PbSb$_2$Te$_4$, nanosheet; PBEsol; CBM effective mass: 0.09 m₀
TaW$_4$ (space group C2/m, no. 12); LDA; formation energy from the elements: -0.08 eV atom⁻¹
Co$_2$Ag$_3$ (space group R$\bar{3}$m, no. 166); PBE; net spin moment: 0.68 μB/atom
Sr$_2$Ta$_2$Ir$_4$Ga (space group C2/m, no. 12); optB88-vdW; atomic volume: 22.1 Å³/atom
LiSr$_3$NbO$_6$ (space group R$\bar{3}$c, no. 167); PBE; c$_{33}$: 172.9 GPa; c$_{44}$: 40.47 GPa; ν$_H$: 0.280; longitudinal sound speed in the polycrystalline material: 5.653 km/s; v$_t$ (polycrystal): 3.123 km/s; Debye temperature from elastic constants: 425.9 K
Y$_2$Mn$_2$O$_7$ (space group Fd$\bar{3}$m, no. 227), antiferromagnetic order between adjacent (001) planes; PBE+U; largest atomic spin magnetic moment: 2.723 Bohr magnetons
ordered CdTe$_{0.5}$S$_{0.5}$ (space group P$\bar{4}$m2, no. 115); Stillinger-Weber (force field); atomic volume: 29.1 Å³/atom
TaNbVC$_2$ (space group R3m, no. 160), +0.75% [0001] uniaxial strain; r2SCAN; ⟨ε$_⊥$⟩: -0.199 %
Ge$_2$SiC (space group P$\bar{6}$m2, no. 187), pressure: 1 GPa; GFN1-xTB (tight binding); frequency of the lowest Γ-point optical mode (negative values denote imaginary frequencies): -200.2 cm-1
Sn$_2$Ge$_7$Si$_3$ (space group P3m1, no. 156); r²SCAN+rVV10 (remark: doubtful: it includes the strain energy of another functional's geometry); formation energy from the elements: 0.10 eV atom⁻¹
WMoN2 (space group Cm); PET-MAD-S 1.6 (machine-learned potential); formation energy from the elements: -0.45 eV atom⁻¹
AlB$_2$N$_3$ (space group R32, no. 155); rVV10; cell length a: 4.717 Å; unit cell dimension c: 19.56 Å; calculated density: 2.396 g/cm³; mean NN distance: 1.536 Å
yttrium orthoscandate (YScO$_3$) (space group P2/m, no. 10), biaxially strained by -1% in the (001) plane; LDA; theoretical direct gap E$_g$,dir: 3.880 eV
cubic strontium titanium trioxide (space group Pm$\bar{3}$m, no. 221), biaxially strained by +0.8% in the (001) plane; GW (G₀W₀@PBE); theoretical direct gap E$_g$,dir: 3.678 eV [experimental value: unstrained SrTiO3 (cubic perovskite, Pm-3m): smallest direct gap 3.75 eV]
SnSi2O6 (space group C2), +2% uniaxial strain along [001]; HSE06@PBE; theoretical band-gap energy: 5.21 eV
WGeSi (space group Cmcm), +2% biaxial strain in the (010) plane; PBE; atomic volume: 15.0 Å³/atom